Simulation summary

Compound; Symmetry; Case; Functional; Remark; Result
Ni2H; P-3m1; -; DFT (LDA); -; "electronic DOS in a window of about ±0.4 eV centered on the Fermi energy 1.438 states/eV per atom; spin polarization near E_F -15.77 %; largest atomic spin magnetic moment 0.152 Bohr magnetons"
Pt4NiCu4; I4/mmm; -; PET-OMat-S (machine-learned potential); -; "stiffness matrix element C44 82.68 GPa; Hill-averaged Poisson ratio 0.366; isotropic aggregate V_P 4.218 km s⁻¹; aggregate shear-wave velocity V_S 1.939 km s⁻¹; Debye temperature (elastic) 272.7 K"
La2InSi2; P4/mbm; Ge substituting for Si, 1 in 12; N12; -; electronic DOS in a window of about ±0.4 eV centered on the Fermi energy 0.519 states/eV per atom
Ti2VSi3 (010) surface; Amm2; 5.6 Å slab; DFT (r2SCAN); -; E_vac − E_F 4.6 eV
Ta5S8; C2/m; isolated sheet, 2-layer; r2SCAN+D3(BJ); -; "average distance from each atom to its closest neighbor 2.450 Å; vertical distance between the top and bottom atoms 22.02 Å; average spacing between adjacent layers 12.47 Å"
BaIrNiAs2; I-4m2; (100) surface, 8.0 Å film; rev-vdW-DF2; -; electronic DOS in a window of about ±0.2 eV centered on the Fermi energy 0.576 states/eV per atom
MgLaPdSi2 (100) surface; I-4m2; 8.3 Å slab; TASK; -; E_vac − E_F 3.3 eV
YAu2Al3; P6/mmm; Zn substitutional on Al, 1 out of 18; DFT (PBEsol); -; electronic DOS in a window of about ±0.4 eV centered on the Fermi energy 0.278 states/eV per atom
Y3Sc2; -; (001) film, about 8 Å thick ({11-21} on the underlying hexagonal axes); DFT (PBEsol); -; E_vac − E_F 3.2 eV
MnCo2Ga4; P4/mmm; neutral missing Mn atom, 28 atoms per supercell; DFT (r2SCAN); doubtful; "average outward movement of the atoms coordinating the defect site -0.074 Å; maximum atomic displacement in the host lattice 0.144 Å"
Pd2Sn4Sb; R-3m; (10-11) surface, 7.7 Å film; hybrid DFT (HSE06); doubtful: it includes the strain energy of another functional's geometry; surface energy σ 0.5 J m-2
NbRu3 (100) surface; I4/mmm; 5.8 Å slab; hybrid DFT (HSE06); doubtful: it includes the strain energy of another functional's geometry; surface energy σ 3.1 J m-2
Ga3B2P5; R3m; In substitutional on Ga (site 3 of 3), 1 out of 9; PBEsol+D3(BJ); -; "computed largest gap near E_F 0.525 eV; computed energy separation between the highest filled and lowest empty states 0.525 eV"
D019 WCo3; P63/mmc; Ga substituting for Co, 16.7% Ga; PBEsol+SOC; -; "electronic DOS in a window of about ±0.4 eV centered on the Fermi energy 0.886 states/eV per atom; total spin magnetic moment of the cell 0.645 Bohr magnetons; largest atomic spin magnetic moment 0.354 Bohr magnetons; maximum absolute m_orb over all atomic sites 0.024 Bohr magnetons"
Ti2CoIn; C2/m; (100) surface, 6.2 Å film; DFT (r2SCAN); -; surface energy σ 1.7 J m-2
Hf3ZnGa3; C2/m; -; DFT (PBEsol); -; heat of formation -0.5 eV/atom
Zr4SnS8; R-3m; Ta substitutional on Zr (site 1 of 2), 1 out of 8; hybrid DFT (HSE06); -; electronic DOS in a window of about ±0.4 eV centered on the Fermi energy 0.319 states/eV per atom
Zr3V2C5; R-3m; neutral Zr vacancy (site 1 of 2), 40-atom cell; DFT (PBEsol); -; electronic DOS in a window of about ±0.4 eV centered on the Fermi energy 0.399 states/eV per atom
GaB3N3P; P3m1; -; hybrid DFT (HSE06); -; computed VBM–CBM gap 1.4 eV
InGaTe3; Cmc21; -; HSEsol; -; computed VBM–CBM gap 1.0 eV
CsAuCdSe2; C2/m; -; DFT (r2SCAN); -; "a 6.779 Å; lattice parameter b 14.41 Å; lattice constant c 6.440 Å"
TaWMoSi6; I4mm; neutral missing Si atom (next to 1 Mo, 5 Si and 4 W), pure-element reservoirs, 36-atom supercell; hybrid DFT (HSE06); doubtful: it includes the strain energy of another functional's geometry; defect formation enthalpy ΔH_f 3.4 eV
Hf2TiN2; C2/m; -; BEEF-vdW; -; average volume per atom 13 Å^3/atom
HgMgSeTe; R3m; Cu substituting for Hg, 1 in 7; SevenNet-l3i5 (machine-learned potential); -; ΔE_sub 0.2 eV